Calculated properties

At the PBEsol level, layered hexagonal ZnO (flatness imposed) with an S content of 8.33% on the anion sublattice (supercell of Zn48O44S4, σ_ij = 0 for all components) (remark: not checked against measurements) shows a ΔE relative to wurtzite of 156.0 meV per formula unit.
According to rev-vdW-DF2//r2SCAN+rVV10, the reaction O-Mn(iPr-amd)* + H2 → O-MnH* + HiPr-amd (co-reactant's ligand exchange; following O-H* + Mn(iPr-amd)2 → O-Mn(iPr-amd)* + HiPr-amd; the grafted Mn is bonded to one O and one OH of the surface; iPr-amd = N,N'-diisopropylacetamidinato) on α-cristobalite SiO2(101) surface with a single-silanol density of 4.9 nm⁻² (A = 1.63 nm² per surface cell) (remark: r2SCAN+rVV10 missed its lab check on barriers; a lower path may exist) has an activation energy with respect to the adsorbed reactant of 0.95 eV, a saddle-point energy relative to the separated reactants of 0.90 eV, a reverse barrier from the adsorbed products of 0.83 eV and a ΔE‡_overall, largest rise from any state to a subsequent one, desorption step included of 1.51 eV.
According to HSE06 ΔSCF on r2SCAN+rVV10 geometries, an In atom (in C2H6In; bonded to 2 C, and to 2 O of the surface) of the adsorbed product of the step O-H* + InMe3 → O-InMe2* + CH4 on amorphous Al2O3 with 7.2 OH per nm² (coverage 0.90 per nm²) (remark: not checked against measurements; one small patch, and a learned potential made the glass; the surface is metastable, as it has a lower form; the product may have lower forms) has a core-level shift (CLS) of In 3d5/2 relative to indium coordinated by 3 C in a free trimethylindium molecule of -0.25 eV.
At the binary-encounter-Bethe (BEB) theory on Hartree-Fock orbitals with an ωB97M-V threshold level, gaseous (SiH3)2O (name: disiloxane) (remark: this method missed its lab check) shows a peak total electron-impact ionisation cross-section of 9.23 Å².
At the optB88-vdW//rev-vdW-DF2 level, decomposition of Si2H6* to SiH3SiH2* + H* on Co/Si-terminated CoSi(100) preloaded with 1.9 (Cp)/nm² (in-plane cell area 1.56 nm²) (remark: the same calculation in rev-vdW-DF2 missed its lab check on clean surfaces' barriers; the clean surface's value is doubtful; the clean surface's cell may differ in width) shows a ΔE_a,app (covered − clean), with gas-phase reference states of -0.11 eV.
According to HISS, carbon substituting for oxygen together with added hydrogen near the amorphous Al2O3/amorphous InGaZnO4 interface (in the amorphous InGaZnO4, 0.1 Å away from interface 2) (remark: one site in one model; shallow levels aren't counted; the passivant doesn't stay bonded at the defect; the defect moves or rebonds away from this site; includes a wider rearrangement of the stack; its depth differs with its charge) has an energetically favored charge state with the Fermi level at the top of the valence band of amorphous InGaZnO4 of 7 e and a stable charge state with the Fermi level at the conduction band minimum of a-InGaZnO4 of -1 e.
At the B3LYP-D4/C-PCM level, the first intermediate in H3PO4-induced W–O bond rupture in water for a WO2(OH)–OWO2OH cluster representing WO3 (no further explicit waters, etchant at 1 mol/L, a path on which the metal first binds the new group; at this point: with the bond whole and a new group other than water on the metal) shows a W-O bond distance (bond to the leaving group) of 1.934 Å.
According to r2SCAN, Cl on S's site next to interstitial H in zinc-blende ZnS in F-43m (charge 0, C2v symmetry, atom: the defect's Cl, with 4 Zn and 1 H as neighbours) has an on-site force constant along the stiffest axis (all other atoms fixed) of 7.41 eV/Å², an on-site IFC (intermediate axis, other atoms fixed) of 5.89 eV/Å² and a minimum principal value of the onsite force-constant tensor Φ_ii (all other atoms clamped) of 1.57 eV/Å².
According to HSE06//r2SCAN+rVV10, the reaction H2S(g) → S(surface) + H2(g) on clean p(2×2)-reconstructed Si(100) surface with asymmetric (buckled) dimers after uptake of 13.5 S atoms/nm² (surface area of 1.18 nm² per cell) (remark: r2SCAN+rVV10 missed its lab check on metals; a rebuilt layer, which a real surface needn't reach) has an average ΔE of reaction over the coverage range from zero to the present coverage of -1.14 eV.
According to r2SCAN, polar orthorhombic (Pca21) ZrO2 with Nd on 6.25% of the cation sites and compensating vacancies on 1.56% of the O sites ((111) film at +2% biaxial strain, one quasi-random Zr30Nd2O63 cell, uniform polarization reversal through the tetragonal structure) (remark: not checked against measurements; probably an upper bound; the tetragonal structure is distorted) has a ferroelectric switching barrier of 25.7 meV per formula unit.
At the harmonic transition-state theory on optB88-vdW//rev-vdW-DF2 level, Rh(cyclo-C(CHCH3)CHCHCHCH)* → Rh* + cyclo-C(CHCH3)CHCHCHCH* on Rh(211) (remark: the same calculation in rev-vdW-DF2 missed its lab check on barriers; an adsorbate's ring lies on the surface, and has nearly left its metal; close to its periodic image, so may depend on the cell's size) shows a log10 k_fwd (s⁻¹) at 200 °C of 8.3, a log10 k_fwd (s⁻¹) at 300 °C of 9.1 and a log10 k_fwd (s⁻¹) at 400 °C of 9.7.
According to r2SCAN+rVV10, a shorted capacitor of wurtzite Al0.67Sc0.33N (0001) between Pt(111) electrodes (8 cation planes thick, ordered alloy with zigzag chains of the rarer cation, fcc Pt strained to fit the film, abrupt single-domain model, with Sc in place of all the outermost cations at its top interface, polarized away from the top interface, planes counted from the interface that the polarization points away from) (remark: not checked against measurements) has a DOS at the Fermi level in cation layer 1 of 0.040 per eV per cation, a DOS at the Fermi level in cation layer 2 of 0.0026 per eV per cation, a DOS at the Fermi level in cation layer 3 of 0.00032 per eV per cation, a DOS at the Fermi level in cation layer 4 of 0.00010 per eV per cation, a DOS at the Fermi level in cation layer 5 of 0.00037 per eV per cation and a DOS at the Fermi level in cation layer 6 of 0.00082 per eV per cation.
At the r2SCAN level, a Ga atom (bonded to 4 O; 3.90 Å from the defect) at an O vacancy (charge +2; the missing O was bonded to 3 In and 1 Ga; nearest metals In at 2.0 Å, In at 2.1 Å, Ga at 2.3 Å, In at 2.5 Å and Ga at 3.3 Å) in amorphous indium-gallium oxide (1:1 In:Ga) (remark: such values missed their lab check; a learned potential made the glass) shows a ⁷¹Ga quadrupolar coupling constant C_Q of 22.9 MHz and a η (EFG) of 0.54.
According to r2SCAN, a Zn atom (bonded to 5 O; 2.58 Å from the defect) at interstitial H (charge -1; as a hydroxyl; nearest metals Ga at 2.5 Å, Ga at 2.5 Å, Ga at 2.5 Å, Zn at 2.6 Å and Ga at 3.2 Å) in amorphous gallium-zinc oxide (5:1 Ga:Zn) (remark: such values missed their lab check; a learned potential made the glass; metals trap two of the electrons) has a ⁶⁷Zn quadrupole coupling constant (C_Q) of -18.1 MHz and a η (EFG) of 0.49.
At the CCSD(T)//ωB97X-D3(BJ) level, the gas-phase dissociative electron attachment e⁻ + InMe2(NEtMe) → InMe2⁻ + NEtMe (remark: not checked against measurements) shows a thermodynamic threshold energy at 0 K of 1.48 eV.
At the CCSD(T)//ωB97X-D3(BJ) level, the ligand-exchange pathway from GaH(C2H5)2 + BH3 to GaH2(C2H5) + BH2CH2CH3 in the gas phase (remark: not checked against measurements) shows a ΔH_r(T = 298 K) of -20.9 kJ mol⁻¹.
At the HSE06 ΔSCF on r2SCAN geometries level, the vacancy-hydrogen pair (v_O–H_i) in zircon-type ZrSiO4 (charge +1, atom: Zr with 7 O at 2.04 to 2.28 Å and 1 H at 2.34 Å, 2.3 Å from the defect) (remark: such values missed their lab check, which had only other elements; the H fills the vacancy) shows a Zr 3d core-level shift (CLS) referenced to the ideal bulk crystal of 0.48 eV.
At the ωB97M-V//r2SCAN+rVV10 level, the reaction O-H* + O-AlMeCl* → (O)2AlCl* + CH4 (later ligand exchange; following O-H* + AlMe2Cl → O-AlMeCl* + CH4; the grafted Al is bonded to one O and two OH of the surface) on OH-covered a-Ta2O5 with 4.7 OH nm⁻² (A = 1.27 nm² per surface cell) (remark: r2SCAN+rVV10 missed its lab check on barriers; one patch of a glass that a learned potential made) shows an activation energy E_a of 0.93 eV and a reverse barrier from the adsorbed products of 1.32 eV.
At the HSE06 on r2SCAN geometries level, germanium on the indium sublattice at the In-core Lomer dislocation in InP in F-43m (Burgers vector 1/2⟨110⟩, line along ⟨110⟩, glide plane (001), core structure: 5/7 ring, one defect per 16.7 Å of line) (remark: the same calculation in r2SCAN missed its lab check in Si; includes the potential of a charged line, which depends on the cell; the crystal between the cell's cores is strongly sheared) shows a defect–dislocation interaction energy, attraction counted as positive, Fermi energy 0.59 eV above the valence band edge of 1.29 eV and a defect–dislocation interaction energy, attraction counted as positive, Fermi energy 0.91 eV above the valence band edge of 1.29 eV.
At the rev-vdW-DF2 level, subsurface interstitial N under the Si/Ti-terminated C54-TiSi2(131) surface (axes a < b < c, the most weakly bound atom of an adsorbed layer of 9.5 N atoms/nm² (7 per cell), with the others left on the surface, most stable site 2.15 to 4.3 Å deep) (remark: the layer reconstructs the surface, and other reconstructions may be lower) shows a N local vibrational mode (LVM) frequency, lowest of three, host frozen of 329 cm-1, a median of the three nitrogen vibration frequencies in the rigid-lattice approximation of 622 cm-1 and a N vibrational frequency (highest of three modes, frozen lattice) of 738 cm-1.
At the binary-encounter-Bethe (BEB) theory on G0W0 levels//ωB97X-D3(BJ) level, gaseous BiBr2 (name: bismuth dibromide) (remark: not checked against measurements) shows an electron-impact ionization rate constant (Maxwellian EEDF, T_e = 2 eV) of 7.8e-16 m³/s, an electron-impact ionization rate constant (Maxwellian EEDF, T_e = 3 eV) of 5.4e-15 m³/s, an electron-impact ionization rate constant (Maxwellian EEDF, T_e = 5 eV) of 2.9e-14 m³/s and an electron-impact ionization rate constant (Maxwellian EEDF, T_e = 10 eV) of 1.3e-13 m³/s.
According to RPBE, C at the Σ13 (510)[001] symmetric tilt grain boundary in bcc W (one solute atom per 0.77 nm²) (remark: only its sign in r2SCAN was checked against measurements; the fracture surfaces are metastable) has a ΔW_sep per solute atom (Rice-Wang), solute at the most stable site of either fracture surface, negative for embrittlement of -0.66 eV.
According to rev-vdW-DF2, the surface reaction CH3C(O)O_ads → CH2C(O)O_ads + H_ads on single-crystal Pt(111) (remark: not checked against measurements) has a ΔE of reaction with adsorbates at infinite separation of 0.61 eV.
According to LDA, a (110)-oriented SrTiO3/SrZrO3 perovskite superlattice (alternating 1 and 3 cation layers, zero stress, space group P21, pseudocubic axes with a ≤ b) (remark: the same calculation in r2SCAN+rVV10 missed its lab check; the cell is polar, so this may be a frozen ferroelectric's response; omits the quantum motion that keeps real SrTiO3 non-polar) has a soft-mode frequency along the a axis of 205 cm-1, a frequency of the b-polarised soft phonon of 146 cm-1, a c-axis soft-mode frequency of 223 cm-1, a soft-mode fraction of the ionic dielectric constant along a of 0.30, a soft-mode fraction of the ionic dielectric tensor component ε_ion,bb of 0.14 and a soft-mode fraction of the ionic dielectric tensor component ε_ion,cc of 0.10.
At the level of a mean-field microkinetic model on rev-vdW-DF2 (worse than guessing on published processes), thermal ALD of RuAl on Al-terminated RuAl(100) from Ru(acac)2(CO)2, then AlH(CH3)2 (doses: 10 Pa for 2 s then 100 Pa for 10 s, with 5 s purges, acac: acetylacetonate) (remark: this model missed its lab check; the precursor already loosens a ligand as it lands; the model has no sink for the precursor's carbon, so any that stays limits growth; some by-products' volatility is assumed; the cycles deposit an excess of the co-reactant's metal, with solid Al2O3 favoured; the co-reactant alone keeps depositing its own metal) shows a net Al deposition per ALD cycle at 300 °C of 23 atoms/nm².
According to ωB97M-V/SMD//B3LYP-D4, oxidation of the Si-H bond of Si(SiH3)(OH)2-H by H2O2 in HF-containing aqueous solution, Si(SiH3)(OH)2-H modelling Si (+3 explicit H2O, [preassociated etchant] = 1 M, stepwise oxidation) (remark: this method missed its lab check; probably too high, as this functional overestimates saddles with a long O-O bond) has an activation free energy at 25 °C (largest rise from the reactants or any earlier minimum) of 115.6 kJ mol⁻¹ and a log10(k_Eyring/s⁻¹) per bond at 25 °C with 1 mol/L pre-associated etchant of -7.5.
At the r2SCAN+rVV10 level, a free-standing (110) film of 4 cation layers cut from rutile (P42/mnm) GeO2 (2×1 cell, with 2 HF taken up on each face per 36 Å² cell) (remark: not checked against measurements) shows a surface stress f_xx (x along the 5.75 Å cell edge, tensile > 0) of -0.36 N/m, a surface stress component perpendicular to the 5.75 Å axis (positive in tension) of 1.97 N/m and a magnitude of the surface shear stress along the 5.75 Å cell edge of 0.00 N/m.
According to PBEsol ΔSCF on r2SCAN+rVV10 geometries, a P atom (bonded to 3 Co of the surface) of reacted PCl3 (split into P (on Co) and 3 × Cl (on Co)) on bare Co(0001) (coverage 1.19 per nm²) (remark: not checked against measurements; other products may be lower) has a shift in P 2p3/2 core ionisation energy (binding energy plus adsorbate-free surface work function) relative to phosphorus attached to 3 Cl in PCl3 gas of -6.44 eV.
According to r2SCAN+rVV10, a Co atom (in C5H5Co; bonded to 5 C, and to 4 Al of the surface) of the adsorbed product of the step CoCp2 → Co(C5H5)* + C5H5* on pristine Al(111) (adsorption density 0.91 nm⁻²) (remark: the product may have lower forms) has a minimum bond distance r_min(Co–C) of 2.07 Å, a longest Co–C bond length of 2.08 Å, a d_min(Co_ads–Al_surf) of 2.27 Å, a d_max(Co–Al_surf) of 2.65 Å and a height h above the top non-H atom of the adsorbate-free slab of 1.5 Å.
At the HSE06 level, the aluminum-nitrogen pair (Al_C–N_C) in cubic diamond (C) (charge -1, spin 1/2, about Cs symmetry, nucleus: C with 4 C at 1.52 to 1.56 Å, 4.17 Å from the atom with the most spin, mean of 2 alike) shows a principal ¹³C hyperfine coupling constant of smallest magnitude of 12.1 MHz, an intermediate-magnitude principal value of the ¹³C hyperfine tensor of 12.3 MHz, a ¹³C hyperfine principal value A_zz (largest in magnitude) of 15.0 MHz and a core spin-polarisation contribution to the ¹³C Fermi contact term of -0.36 MHz.
At the r2SCAN on r2SCAN+rVV10 geometries level, a t-ZrO2 (101) slab in vacuum (P42/nmc, 6 cation layers) (indexed on a 3.6 × 3.6 × 5.2 Å cell, with 2 H2O taken up on each face, doped with 1 Ge for Zr per 45 Å² cell, dopants in the second cation layer) (remark: not checked against measurements; sensitive to the arrangement of H) shows a ΔE_vac(doped) − ΔE_vac(undoped) with ΔE_vac taken as dopant-side face minus far face of 0.25 eV.
At the r2SCAN on HSE06 geometries level, Si on Hf's site next to Ti on Hf's site in monoclinic HfO2 in P21/c (charge -1, spin 1/2, about C1 symmetry, nucleus: O with 1 Si at 1.65 Å, 1 Ti at 2.02 Å and 1 Hf at 2.08 Å, 2.02 Å from the atom with the most spin) (remark: in a test radical the isotropic part was over 25% off the all-electron value) shows a ¹⁷O A_iso of 2.59 MHz and an anisotropic ¹⁷O hyperfine coupling constant b (A∥ = a + 2b) of -1.14 MHz.